Simulation summary

When BaSnSb2 (I4/mcm, No. 140) is calculated with r2SCAN+rVV10, the absorption of a small sphere in water (400 to 700 nm) is 8.5 μm²/μm³ and the absorption of a small sphere in water (700 to 1350 nm) is 2.0 μm²/μm³.

We ran DFT (r2SCAN) on LaNi6Zn6 (Immm, No. 71) and found that its absorption of a small sphere in water (400 to 700 nm) is 18 μm²/μm³ and its absorption of a small sphere in water (700 to 1350 nm) is 3.8 μm²/μm³.

We ran DFT (r2SCAN) on Ta4CoAl (P4/mcc) and found that its absorption of a small sphere in water (400 to 700 nm) is 12 μm²/μm³ and its absorption of a small sphere in water (700 to 1350 nm) is 4.0 μm²/μm³.

When LaRuSn (Pnma, No. 62) is calculated with DFT (r2SCAN), the absorption of a small sphere in water (400 to 700 nm) is 14 μm²/μm³ and the absorption of a small sphere in water (700 to 1350 nm) is 5.9 μm²/μm³.

We ran DFT (r2SCAN) on YCu2As2O4Te2 (C2/m, No. 12) and found that its absorption of a small sphere in water (400 to 700 nm) is 9.2 μm²/μm³ and its absorption of a small sphere in water (700 to 1350 nm) is 8.8 μm²/μm³.

We ran DFT (r2SCAN) on Li2ZrP2 (P-3m1, No. 164) and found that its absorption of a small sphere in water (400 to 700 nm) is 17 μm²/μm³ and its absorption of a small sphere in water (700 to 1350 nm) is 3.3 μm²/μm³.

We ran DFT (r2SCAN) on Pt12AgIn3 (P4/mmm, No. 123) and found that its absorption of a small sphere in water (400 to 700 nm) is 14 μm²/μm³ and its absorption of a small sphere in water (700 to 1350 nm) is 4.0 μm²/μm³.

We ran r2SCAN+rVV10 on NbSeS (P-6m2, No. 187) and found that its absorption of a small sphere in water (400 to 700 nm) is 6.6 μm²/μm³ and its absorption of a small sphere in water (700 to 1350 nm) is 3.8 μm²/μm³.

We ran r2SCAN+rVV10 on MgIn4SnSe8 (R3m, No. 160) and found that its absorption of a small sphere in water (400 to 700 nm) is 4.7 μm²/μm³ and its absorption of a small sphere in water (700 to 1350 nm) is 2.4 μm²/μm³.

We ran DFT (r2SCAN) on HfZr5N6 (C2/m, No. 12) and found that its absorption of a small sphere in water (400 to 700 nm) is 70 μm²/μm³ and its absorption of a small sphere in water (700 to 1350 nm) is 0.57 μm²/μm³.

When La6BiAs3P2 (C2/m) is calculated with r2SCAN+rVV10, the absorption of a small sphere in water (400 to 700 nm) is 10 μm²/μm³ and the absorption of a small sphere in water (700 to 1350 nm) is 4.9 μm²/μm³.

When Au4SnBi2Sb (I4/mmm) is calculated with r2SCAN+rVV10, the absorption of a small sphere in water (400 to 700 nm) is 6.6 μm²/μm³ and the absorption of a small sphere in water (700 to 1350 nm) is 1.7 μm²/μm³.